Calculated properties

PBE0-D3(BJ)/SMD//B3LYP-D4 run on the aqueous oxidation of the In-P bond of In(OH)2(H2O)-PH2 (a cluster model of InP) by H2O2, 3 further explicit waters, etchant at 1 mol/L, multistep oxidation (remark: this method missed its lab check; includes the metal's uptake of water; the metal may hold too few waters) finished: free energy of the second transition state (formation of the In–O bond) relative to the isolated reactants at 25 °C = -304.6 kJ/mol, Gibbs energy of the second intermediate relative to the separated reactants (with the bond whole and a new group other than water on the metal after the oxidant has split, 25 °C) = -325.2 kJ/mol, ΔG‡(TS3) relative to separated reactants (In–O formation + 2 H transfers, 25 °C) = -288.9 kJ/mol
HSE06-D3//r2SCAN+rVV10 run on EtOH adsorbed on amorphous Si3N4 with 4.3 F and 4.3 NH per nm², coverage 0.86 per nm², intact (remark: not checked against measurements; one small patch, and a learned potential made the glass; the surface is metastable, as it has a lower form) finished: adsorption energy, negative when adsorption is favourable = -0.70 eV
optB86b-vdW on r2SCAN geometries run on MoC (P-6m2, no. 187), Ag in solid solution, rich limits set by the pure elements or spontaneous vacancies, ignoring other compounds (remark: not checked against measurements) finished: activation energy for interstitial diffusion at equilibrium under Mo-rich conditions, referenced to the most stable site = 8.00 eV, activation energy for interstitial diffusion at equilibrium under C-rich conditions, referenced to the most stable site = 8.45 eV
all-electron r2SCAN ΔSCF on r2SCAN+rVV10 geometries run on gaseous aluminium trifluoride (AlF3), Al atom (bonded to 3 F), isolated molecule (remark: its lab check passed, but lacked some of these elements) finished: aluminum 2p3/2 core-electron binding energy shift (ΔCEBE) from Al bonded to 3 Cl in gaseous AlCl3 = 0.74 eV
optB88-vdW//rev-vdW-DF2 run on the reaction Ni(iPr-dad)2* → Ni(iPr-dad)* + iPr-dad* on Ni/Si-terminated NiSi(111) precovered with 3.9 I per nm², 1.54 nm² cell, iPr-dad: 1,4-diisopropyl-1,4-diazabutadiene (remark: the same calculation in rev-vdW-DF2 missed its lab check on clean surfaces' barriers; a lower path may have been missed) finished: intrinsic activation energy of the surface step, from the adsorbed reactant = 0.91 eV
r2SCAN+rVV10 run on La/Ta co-substituted Pca2₁ Hf0.5Zr0.5O2 (La on 6.25% of cation sites, Ta on 6.25% of cation sites), clamped to the polar phase's (001) plane at +2% biaxial strain, in its own lowest orientation, one quasi-random Hf14Zr14La2Ta2O64 cell finished: ECN of La = 6.8, mean bond distance of La to its bonded neighbours = 2.388 angstrom, ECN of Hf = 6.4, mean bond distance of Hf to its bonded neighbours = 2.136 angstrom, ECN of Zr = 6.6, mean bond distance of Zr to its bonded neighbours = 2.154 angstrom
HSE06 run on oxygen vacancy near the interface between amorphous Al2O3 and ZnO(11-20), 0.5 Å into the ZnO from interface 1, at a site bonded to 1 Al + 3 Zn (remark: one site in one model) finished: total spin magnetic moment (q = +1) = 1 μ_B, shortest Zn-Zn distance across the vacancy in charge state +1 = 3.28 angstrom, largest local magnetic moment by Hirshfeld analysis, on Zn, charge state +1 = 0.23 μ_B
GGA-PBEsol run on CoAl (Pm-3m), randomly placed Al vacancies, 11.8 per 100 lattice sites, or 24% of the Al sites, begun with parallel moments (remark: not fully relaxed) finished: theoretical density = 6.28 g/cm³, ΔV/V0 vs. the defect-free crystal with equal site count (uncertainty ≥ 0.5 percentage points) = -6.3 %
HISS run on ZnO, Ag_Zn-v_Zn pair, net spin 0 μB at charge -1 and 1 μB at charge -2 (remark: a lower electronic state was found; such values missed their lab check) finished: energy released on relaxing charge state -1 from the equilibrium geometry of charge state -2 to its own = 0.73 eV, Huang–Rhys factor for lattice relaxation after the charge-state change -2 → -1, evaluated in charge state -1 = 19, effective vibrational quantum ħΩ at charge -1 along the generalized coordinate Q between charge states -1 and -2 = 33 meV, energy released on relaxing charge state -2 from the equilibrium geometry of charge state -1 to its own = 0.81 eV, Huang–Rhys factor for lattice relaxation after the charge-state change -1 → -2, evaluated in charge state -2 = 22, effective vibrational quantum ħΩ at charge -2 along the generalized coordinate Q between charge states -1 and -2 = 32 meV
r²SCAN run on ZrC (Fm-3m, no. 225), Zn hopping between interstitial positions (remark: not checked against measurements) finished: Em (3D) = 1.53 eV, solution energy at the highest saddle point, relative to bulk Zn = 7.05 eV
HISS run on Si, Sn_Si-N_i pair, net spin 0 μB at charge +1 and 1 μB at charge 0 finished: ΔQ in the one-dimensional configuration coordinate diagram (+1/0) = 1.58 amu^½ Å, ΔR_max between charge states +1 and 0 = 0.08 angstrom
rev-vdW-DF2 run on S substituted for one Si atom in the top plane of the Si-terminated C49-TiSi2(021) surface, axes a < c < b (remark: this method missed its lab check on pure metals; the real surface would probably be partly covered by its own adatoms) finished: S-for-Si substitutional energy with μ(S) = E(H2S, gas) − E(H2, gas) and μ(Si) = E(solid Si) per atom = -1.71 eV, impurity segregation energy, E(this site) − E(same site type 5.4 Å deep) = -1.88 eV
r²SCAN run on BP (F-43m) with Se on 1.56% of the P sites (6.7×10²⁰ cm⁻³), periodic array of neutral dopants, at the undoped r2SCAN lattice (remark: not checked against measurements) finished: mean stress-free linear lattice strain = 0.089 %, dopant lattice expansion coefficient β = (Δa/a)/N = 1.34 Å3, calculated ΔEg from dopant-induced strain only = 0.004 eV
PW6B95-D3(BJ)//ωB97X-D3(BJ) run on reactant complex (RC) for the ligand-exchange reaction TiHF3 + BH3 → TiH2F2 + BH2F in the gas phase, singlet (remark: not checked against measurements) finished: enthalpy change from the free reactants at 298 K = -178.9 kJ/mol
r2SCAN+rVV10 run on Mg3CdTe4 (P-43m), Re on Mg's site, an ordered alloy (remark: the spin is unsure) finished: unpaired electron count at charge +3 = 2, unpaired electron count at charge -1 = 4
optB88-vdW//rev-vdW-DF2 run on the reaction HCOOH* → CHOH* + O* on Mo(321) precovered with 7.2 Cl per nm², 1.11 nm² cell (remark: the same calculation in rev-vdW-DF2 missed its lab check on clean surfaces' barriers; the layer rearranges into a higher form than its reference, and a lower one may exist) finished: intrinsic activation energy of the surface step, from the adsorbed reactant = 0.31 eV, ETS − E(separately adsorbed products) = 1.29 eV, transition-state energy relative to that on the clean surface, both referenced to the gas phase = 0.67 eV
LAK on r2SCAN geometries run on amorphous phase of In-Ga-Zn-O with 1:3:6 cation stoichiometry, O atom (bonded to 1 Ga and 3 Zn; 3.65 Å from the defect) at interstitial H (charge +1; as a hydroxyl; nearest metals Zn at 2.2 Å, Zn at 2.4 Å, Ga at 2.4 Å, In at 2.7 Å and Zn at 2.8 Å) (remark: such values missed their lab check; a learned potential made the glass) finished: C_Q(¹⁷O) = 2.38 MHz
r²SCAN run on a-In-Ga-O (cation ratio In:Ga = 2:1), In atom (bonded to 7 O; to 6 O without the defect; 3.98 Å from the defect) at interstitial H (charge -1; as H on metal; nearest metals In at 1.8 Å, Ga at 2.5 Å, Ga at 2.8 Å, Ga at 2.9 Å and Ga at 3.0 Å) (remark: not checked against measurements; a learned potential made the glass; usually not the lowest form at this charge; includes a lasting rearrangement of the glass; without the cell's charged background, about 0.2 eV higher per unit of positive charge; with the core hole its sign may differ) finished: In 1s XPS binding energy shift (initial-state approximation) referenced to the mean of all In sites in the defect-free film = 0.22 eV, initial-state In 1s core-level shift (CLS) from the same atom's binding energy in the pristine structure = 0.33 eV
LAK on r2SCAN geometries run on amorphous In-Ga-Zn oxide (In:Ga:Zn = 10:1:1), In atom (neighbours O at 2.11, 2.13, 2.16 and 2.22 Å; nearest metal In at 3.13 Å; 1.75 Å from the defect) with the most spin in its sphere at an O vacancy (charge +1; the missing O was bonded to 2 In and 1 Ga; nearest metals In at 1.8 Å, In at 2.2 Å, Ga at 2.8 Å, In at 3.2 Å and In at 3.5 Å) (remark: not checked against measurements; a learned potential made the glass; it may ionize in a larger cell; the isotropic part lacks core polarization; this form is never the stable one in HSE06) finished: isotropic hyperfine constant A_iso of ¹¹⁵In = 4554 MHz, ¹¹⁵In hyperfine coupling tensor principal component (smallest in magnitude) = 4455 MHz, ¹¹⁵In HFCC (intermediate-magnitude principal component) = 4467 MHz, A_max(¹¹⁵In) (hyperfine principal value of largest magnitude) = 4741 MHz
r²SCAN run on ZrSi2 (Cmcm, no. 63), point defect He_i, most stable site, He next to 5 Si finished: net Bader charge of helium = -0.17 e, volume of the He atom's Bader basin = 4.2 Å3
HSE06 run on O-site C near the a-HfO2/a-InGa3Zn2O8 interface, 1.9 Å into the amorphous InGa3Zn2O8 from interface 1 (remark: one site in one model; shallow levels aren't counted; includes a wider rearrangement of the stack) finished: stable charge state across the a-InGa3Zn2O8 band gap = 6 e
r2SCAN+rVV10 run on isolated slab with 6 metal-atom layers built from bulk P42/nmc Hf0.5Zr0.5O2 in the (101) orientation, indexed on a 3.6 × 3.6 × 5.2 Å cell, Hf and Zr in alternate planes, with 2 H2O taken up on each face, doped with 2 La for Hf and 1 O vacancy per 45 Å² cell, dopants in the outermost cation layer at the face with the higher vacuum level before doping (remark: not checked against measurements; includes a lasting rearrangement of the host; sensitive to the arrangement of H) finished: mean doping-induced bond-vector change in cation layer 1 from the face with the higher pre-doping vacuum level = 0.68 angstrom, mean doping-induced bond-vector change in cation layer 2 from the face with the higher pre-doping vacuum level = 0.39 angstrom, mean doping-induced bond-vector change in cation layer 3 from the face with the higher pre-doping vacuum level = 0.11 angstrom, mean doping-induced bond-vector change in cation layer 4 from the face with the higher pre-doping vacuum level = 0.04 angstrom, mean doping-induced bond-vector change in cation layer 5 from the face with the higher pre-doping vacuum level = 0.01 angstrom, mean doping-induced bond-vector change in cation layer 6 from the face with the higher pre-doping vacuum level = 0.01 angstrom
r²SCAN run on amorphous phase of In-Ga-Zn-O with 2:1:3 cation stoichiometry, Zn atom (bonded to 4 O; 3.27 Å from the defect) at an O vacancy (charge 0; the missing O was bonded to 3 In and 1 Zn; nearest metals In at 1.9 Å, Zn at 2.3 Å, In at 2.4 Å, In at 2.5 Å and Zn at 2.8 Å) (remark: such values missed their lab check; a learned potential made the glass; it may ionize in a larger cell; the sign means little, as η is near 1) finished: ⁶⁷Zn NQCC (C_Q) = 24.6 MHz, ηQ = 0.92
LAK on r2SCAN geometries run on Be-substituted BAs (F-43m, B-site dopant fraction 6.25%, dopant concentration 2.3×10²¹ cm⁻³), periodic array of neutral dopants, at the undoped r2SCAN lattice, no spin-orbit coupling (remark: not checked against measurements) finished: Fermi energy measured down from the top of the valence band in the dopant-free host with as many holes and a uniform neutralizing background = 0.587 eV
r2SCAN on PBEsol geometries run on Cu (Fm-3m, no. 225), random substitution of copper by nickel, 25.0 per 100 lattice sites finished: N(EF) = 0.46 states/(eV atom)
HSE06 on r2SCAN+rVV10 geometries run on 2H-MoS2 (P63/mmc) with P on 1.56% of the S sites (5.8×10²⁰ cm⁻³), bulk layered crystal, periodic array of neutral dopants, at the undoped r2SCAN+rVV10 lattice, no spin-orbit coupling (remark: not checked against measurements) finished: number of free holes per dopant atom = 1, calculated forbidden energy gap of the dopant-free host = 1.489 eV
ωB97M-V//ωB97X-D3(BJ) run on formation of RhO(CH2CHCH2)(CO)2 and N2 from Rh(CH2CHCH2)(CO)2 and N2O by gas-phase O-atom transfer finished: quantum tunnelling correction factor at 100 °C from the Eckart model for the highest transition state = 1.4, quantum tunnelling correction factor at 200 °C from the Eckart model for the highest transition state = 1.2, quantum tunnelling correction factor at 300 °C from the Eckart model for the highest transition state = 1.1, quantum tunnelling correction factor at 400 °C from the Eckart model for the highest transition state = 1.1
PBE0-D3(BJ)/SMD//B3LYP-D4 run on Si nitride Si-N bond cleavage by OH⁻ (SiF3-N(SiH3)2 cluster, aqueous phase), no further explicit waters, etchant at 1 mol/L, associative path (remark: this method missed its lab check; no saddle was found, so a constrained structure stands in for it; with so few waters the separated reactants lie too high, so the etchant seems too reactive) finished: ΔG‡(TS1) vs. separated reactants (Si–O formation, 25 °C) = 27.0 kJ/mol
r2SCAN ΔSCF on r2SCAN+rVV10 geometries run on bare Pd(111), C atom (bonded to H, 2 C and Ru, and to Pd of the surface) of intact adsorbed Ru(EtCp)2, coverage 0.95 per nm² (remark: not checked against measurements; partly dissociated, with a bond stretched by over 18%) finished: EB(C 1s) + Φ(adsorbate-free surface) − EB(C 1s of C bonded to H, 2 C and Ru in gaseous Ru(EtCp)2, heavy neighbors at 1.43, 1.43 and 2.18 Å) = -0.15 eV, initial-state part of the C 1s shift (relative to C bonded to H, 2 C and Ru in gaseous Ru(EtCp)2, 1.43, 1.43 and 2.18 Å from its heavy neighbours, after adding the adsorbate-free surface's work function) = 2.29 eV, final-state (screening) part of the C 1s shift (relative to C bonded to H, 2 C and Ru in gaseous Ru(EtCp)2, 1.43, 1.43 and 2.18 Å from its heavy neighbours, after adding the adsorbate-free surface's work function) = -2.44 eV
GGA-PBEsol run on hydroxylated monoclinic HfO2(-111) with terminal and bridging OH densities of 2.3 and 2.3 nm⁻² respectively, band of the bend of OH bonded to Hf (one mode per cell) at the reacting site before the step OH* + MeSO3H → O3SMe* + H2O, 1.3 nm² cell (remark: not checked against measurements) finished: infrared intensity per cell for polarization perpendicular to the surface = 18 km/mol
HSE06 run on O on C's site near the interface of SiO2 on the polar faces of 4H-SiC, 3.6 Å into the 4H-SiC from interface 2, the C face, (000-1), of 4H-SiC against SiO2, at a site bonded to 4 Si, Fermi level at the VBM of 4H-SiC, against O2 molecules and graphite (remark: one site in one model; not checked against measurements) finished: formation energy of the defect with charge q = +2 = -4.02 eV, formation energy of the defect with charge q = +1 = -2.42 eV, formation energy of the defect with charge q = 0 = -1.07 eV, formation energy of the defect with charge q = -1 = 2.34 eV
PBE0-D3(BJ) on r2SCAN+rVV10 geometries run on amorphous-phase GeO2, reaction Ge-O + HBr → Ge-Br + H-O of one molecule with one Ge-O bond, at one 1.74 Å bond picked for a low transition state, with the attacked Ge bonded to 4 O, and the leaving O to 2 Ge at an angle of 131° to the bond (remark: barely checked against measurements; a learned potential made the glass; probably about 0.2 eV too low, to judge by coupled cluster on molecules; the attacked bond doesn't fully break; a higher saddle may lie on the way) finished: reaction barrier measured from the free molecule and the empty glass = 0.05 eV, activation energy Ea from the lowest-energy pre-reaction state at the bond = 0.21 eV